DFT results

r2SCAN meta-GGA run on Sr2CaMoO6 [P21/c, #14] finished: formation energy from the elements = -2.94 eV atom⁻¹
r2SCAN meta-GGA run on SmAl2C2 [P-3m1, #164] finished: bulk modulus B0 = 155 GPa
HSE06 hybrid DFT run on LaNdZr2O7 [Imma, #74] (remark: 4f levels left out) finished: calculated energy band gap = 5.33 eV
r2SCAN meta-GGA run on Cs5SnP3 [P21/c, #14], temperature: 300 finished: largest eigenvalue of κ_lat (r2SCAN, phonon BTE, T = 300 K) = 0.23 W/m·K, average lattice thermal conductivity κL at 300 K without isotope scattering (Boltzmann transport equation, r2SCAN) = 0.22 W/m·K, four-phonon (4ph) share of scattering among the phonons responsible for heat transport at 300 K from the Peierls–Boltzmann equation in r2SCAN = 16.0 %, phonon mean free path at 50% cumulative lattice thermal conductivity at 300 K (BTE, r2SCAN) = 2.4 nm, phononic thermal conductivity κph parallel to the crystallographic a axis at 300 K from the BTE at the r2SCAN level = 0.21 W/m·K, phonon thermal conductivity along b at 300 K from r²SCAN Boltzmann transport calculations = 0.23 W/m·K
r2SCAN meta-GGA run on RhIr4 [R-3m, #166] finished: TDDFT reflectance at 58.4 nm = 30.8 %, TDDFT reflectance at 30.4 nm = 3 %, attenuation length at a wavelength of 58.4 nm from time-dependent DFT = 3.5 nm, attenuation length at a wavelength of 30.4 nm from time-dependent DFT = 13.1 nm
r²SCAN+rVV10 run on As2SeS2 [P21/c, #14] finished: modulus of elasticity in shear = 15 GPa, elastic modulus = 36 GPa
r²SCAN+rVV10 run on 2H-tungsten telluride, temperature: 300 finished: largest eigenvalue of κ_lat (r2SCAN, phonon BTE, T = 300 K) = 26.20 W/m·K, average lattice thermal conductivity κL at 300 K without isotope scattering (Boltzmann transport equation, r2SCAN) = 18.77 W/m·K, four-phonon (4ph) share of scattering among the phonons responsible for heat transport at 300 K from the Peierls–Boltzmann equation in r2SCAN = 3.0 %, phonon mean free path at 50% cumulative lattice thermal conductivity at 300 K (BTE, r2SCAN) = 122.6 nm, phononic thermal conductivity κph parallel to the crystallographic a axis at 300 K from the BTE at the r2SCAN level = 26.20 W/m·K, phonon thermal conductivity along b at 300 K from r²SCAN Boltzmann transport calculations = 26.20 W/m·K
r2SCAN meta-GGA run on HoRh3O6 [C2/m, #12] finished: calculated density = 7.70 g cm⁻³, E_hull (compound itself excluded from the hull) = 65 meV per atom
optB86b-vdW run on CsK8Br [P3m1, #156] finished: net magnetic moment μ = 0.00 μB per atom
r2SCAN meta-GGA run on CaMgAl4C4 [P2/m, #10] finished: modulus of elasticity in shear = 107 GPa, elastic modulus = 254 GPa
r²SCAN+rVV10 run on lithium titanyl phosphate [Pnma, #62] finished: bulk modulus B0 = 118 GPa
AMSET without the carriers' screening of phonons (r²SCAN's bands fitted to HSE06's, with spin-orbit coupling) run on Sr3SnI2 [C2/c, #15] finished: POP share of the total electron scattering rate at 900 K (pure crystal) = 95 %, n-type power factor anisotropy at 900 K (AMSET, best-axis peak over worst-axis value at the same doping) = 1.2, maximum n-type power factor along the best axis at 900 K (AMSET) = 17.8 μW/(cm K²), electron conductivity σn at 900 K (10¹⁹ electrons/cm³, AMSET) = 29 S/cm, electron drift mobility μ computed using AMSET at a carrier density of 10¹⁹ cm⁻³ and 900 K = 17 cm²/(V s)
r2SCAN meta-GGA run on MgTiTaN3 [P63mc, #186] finished: bulk modulus B0 = 260 GPa
Boltzmann equation in PET-MAD, on a structure that the potential relaxed and DFT didn't run on NaAg3Ni2O6 [R-3c, #167], temperature: 300 finished: fractional contribution of the wave-like channel to κph at T = 300 K from the BTE using a machine-learning potential (MLP) = 4.07 %, Γ_4ph/Γ_total of heat-carrying modes (300 K, BTE, ML potential) = 14.8 %, phonon mean free path at 50% cumulative lattice thermal conductivity at 300 K (BTE, machine-learning potential) = 28.0 nm, lattice contribution to the a-axis thermal conductivity at 300 K (MLFF + BTE) = 9.07 W/m·K, κL along b at 300 K (BTE, MLIP) = 9.07 W/m·K, κph ∥ c (300 K, BTE, ML potential) = 13.42 W/m·K
r²SCAN+rVV10 run on Bi2Hg3TaF12 [P-1, #2] finished: width of the transparency window above the lowest plasmon = 3.08 eV, hyperbolic window width ΔE = 2.30 eV, chroma C* = 20, color coordinate L* = 68, a* (CIE 1976 L*a*b*) = -2, CIE b* = 20
DFT (PBEsol) run on Ca8Pd [Fm-3m, #225], wavelength: 633, thickness: 10 finished: lowest plasma energy ħω_p over all polarisations = 2.88 eV, second-largest principal plasma energy ħω_p as a fraction of the largest = 1, power reflection coefficient at 633 nm = 74 %, −ε1/ε2 at 633 nm = 1.67, color coordinate L* = 87, a* (CIE 1976 L*a*b*) = 0.00
r2SCAN meta-GGA run on BaSr2Hf6N9 [P63/mmc, #194] finished: lowest plasma energy ħω_p over all polarisations = 4.46 eV, second-largest principal plasma energy ħω_p as a fraction of the largest = 1, total solar absorptance of a smooth, flat surface = 49 %, T_vis (daylight, 10 nm thick film) = 89 %, −ε1/ε2 at 633 nm = 0.00, power reflection coefficient at 633 nm = 21 %
r2SCAN meta-GGA run on Ti3Rh5B2 [P4/mbm, #127] finished: modulus of elasticity in shear = 102 GPa, elastic modulus = 267 GPa
r²SCANh run on K2CdTiSe4 [I-42m, #121] finished: mean atomic volume = 27.8 Å³/atom
HSE06 hybrid DFT run on Cs3WMoN5 [R3c] finished: formation energy from the elements = -0.44 eV atom⁻¹
the bands' velocities (r²SCAN, with PBEsol's spin-orbit correction) run on HfPd5Al2 [I4/mmm, #139], spin-orbit: if heavy finished: bare plasma frequency from the r2SCAN functional, after any correction for spin-orbit effects = 3.81 eV
r2SCAN meta-GGA run on HfTi2SnO7 [Cm, #8] finished: net magnetic moment μ = 0.00 μB per atom
Boltzmann equation in PET-MAD, on a structure that the potential relaxed and DFT didn't run on AuAsTe [C2/c, #15], temperature: 300 finished: fractional contribution of the wave-like channel to κph at T = 300 K from the BTE using a machine-learning potential (MLP) = 2.06 %, Γ_4ph/Γ_total of heat-carrying modes (300 K, BTE, ML potential) = 11.1 %, phonon mean free path at 50% cumulative lattice thermal conductivity at 300 K (BTE, machine-learning potential) = 38.6 nm, lattice contribution to the a-axis thermal conductivity at 300 K (MLFF + BTE) = 3.45 W/m·K, κL along b at 300 K (BTE, MLIP) = 1.28 W/m·K, κph ∥ c (300 K, BTE, ML potential) = 3.56 W/m·K
r²SCAN+rVV10 run on Zn4Sb2Te3 [I41/amd, #141] finished: mean atomic volume = 28.8 Å³/atom
r2SCAN meta-GGA run on Zn3BeSi2O8 [C2, #5] finished: bulk modulus B0 = 160 GPa
r2SCAN meta-GGA run on YPaO4 [P4/mmm, #123], temperature: 300 finished: largest eigenvalue of κ_lat (r2SCAN, phonon BTE, T = 300 K) = 12.57 W/m·K, average lattice thermal conductivity κL at 300 K without isotope scattering (Boltzmann transport equation, r2SCAN) = 11.76 W/m·K, four-phonon (4ph) share of scattering among the phonons responsible for heat transport at 300 K from the Peierls–Boltzmann equation in r2SCAN = 3.5 %, phonon mean free path at 50% cumulative lattice thermal conductivity at 300 K (BTE, r2SCAN) = 13.1 nm, phononic thermal conductivity κph parallel to the crystallographic a axis at 300 K from the BTE at the r2SCAN level = 12.57 W/m·K, phonon thermal conductivity along b at 300 K from r²SCAN Boltzmann transport calculations = 12.57 W/m·K
r²SCAN+rVV10 run on La3YSb4Te4 [Pmm2, #25] finished: mean atomic volume = 30.3 Å³/atom
r2SCAN meta-GGA run on AlMo(BO3)2 [R-3, #148], temperature: 300 (remark: without scattering by spins) finished: largest eigenvalue of κ_lat (r2SCAN, phonon BTE, T = 300 K) = 34.17 W/m·K, average lattice thermal conductivity κL at 300 K without isotope scattering (Boltzmann transport equation, r2SCAN) = 33.24 W/m·K, phononic thermal conductivity κph parallel to the crystallographic a axis at 300 K from the BTE at the r2SCAN level = 34.17 W/m·K, phonon thermal conductivity along b at 300 K from r²SCAN Boltzmann transport calculations = 34.17 W/m·K, κL,c(300 K) from DFT (r2SCAN) + phonon BTE = 25.86 W/m·K
r²SCAN+U+rVV10 run on Mg9MnO8(AsO4)2 [R-3m, #166] finished: modulus of elasticity in shear = 95 GPa, elastic modulus = 234 GPa
HSE06 hybrid DFT run on Bi2Ti4O11 [C2/c] finished: formation energy from the elements = -2.61 eV atom⁻¹
r2SCAN meta-GGA run on Cu6AlSi [P-6m2, #187], (20-21) face finished: surface energy σ = 1.48 J/m^2
r2SCAN meta-GGA run on TiMoN2 [Pmmn, #59] finished: formation energy from the elements = -1.19 eV atom⁻¹